DFT results

According to derived from the RPA on formation and cohesion (on r2SCAN's orbitals), dolomite-type MgSn(BO3)2 has a RPA formation energy per O atom of -4.29 eV.